Computed values

| Formula | Symmetry | Case | Method | Result |
|---|---|---|---|---|
| MgCoSiO4 | Pnma | - | r²SCAN+U | G-modulus 70 GPa; modulus of elasticity in tension 181 GPa |
| ScSbSe3 | P2_1/m, monoclinic | (001) surface plane | r²SCAN+D4 | VBM depth below vacuum 5.5 eV |
| Mg2Pt2Ga | Immm, orthorhombic | (103) surface plane | r2SCAN meta-GGA | work function φ 4.1 eV |
| NbSbO5 | C2/c | - | r2SCAN meta-GGA | ε_elec from r2SCAN 4.84 |
| Mo2Ga5 | P4/mbm, tetragonal | - | r2SCAN meta-GGA | atomic volume 16 Å3/atom |
| CaZnTeS | R3m | - | r2SCAN meta-GGA | net spin moment 0.0 μ_B/atom |
| BaMnGaF7 | C2/c, monoclinic | - | r²SCAN+U | maximum IR mode intensity 192 km/mol per formula unit; volume-normalised total infrared band strength 17.59 km/mol per Å³; strength of the most intense infrared absorption line normalised to the summed strength of all lines 8 %; ω_max(Γ) without LO-TO splitting 549 cm⁻¹ |
| stannite Cu2ZnSiTe4 | I-42m, tetragonal | - | r2SCAN meta-GGA | lattice thermal conductivity along the a axis at 300 K from the Boltzmann transport equation with r2SCAN 8.95 W/(m·K); κL along b at 300 K (r2SCAN, phonon BTE) 8.95 W/(m·K); κL,c(300 K) from DFT (r2SCAN) + phonon BTE 7.13 W/(m·K); phonon mean-free-path at a normalised accumulated thermal conductivity of 0.5 at 300 K (Peierls–Boltzmann equation, r²SCAN) 137.2 nm; direction-averaged phonon thermal conductivity of the isotopically pure crystal at 300 K from the Boltzmann transport equation with r2SCAN 8.56 W/(m·K); 4-phonon to total scattering rate ratio for heat-carrying modes (phonon BTE, r2SCAN, 300 K) 15.1 % |
| PaSc3Os4 | P4/mmm, tetragonal | - | r2SCAN meta-GGA | compression modulus 186 GPa |
| A15 Ta3Au | Pm-3n | (310) surface | r2SCAN meta-GGA | surface formation energy 2.6 J/m² |
| W5N6 | P6_3/mcm, hexagonal | - | HSE06 hybrid DFT | net spin moment 0.0 μ_B/atom |
| Ti4GaC2 | Cmcm, orthorhombic | (023) surface plane | r2SCAN meta-GGA | surface formation energy 2.2 J/m² |
| La3Ir3O11 | Pn-3 | - | r2SCAN meta-GGA | G-modulus 57 GPa; modulus of elasticity in tension 153 GPa |
| Ti5Si2C3 | R-3m | (01-15) surface | r2SCAN meta-GGA | surface formation energy 2.2 J/m² |
| ScTa4C4 | I4/m | - | DFT (PBEsol) | intrinsic resistivity at 300 K 12 uOhm cm |
| Sc2O | I41/amd | - | linear response in r²SCAN | electron-phonon coupling constant λ 0.27 |